{"formula": "CH3EuO7S", "sg": "P43", "xc": "r2SCAN+rVV10", "linear pressure coefficient of E_g [meV/GPa]": 27.5, "calculated dE_g/d ln V [eV]": -1.69, "calculated slope of the minimum direct gap vs. ln(V/V_0) [eV]": -1.72, "d ln M/d ln V": 0.18, "modulus of hydrostatic compression [GPa]": 61.5}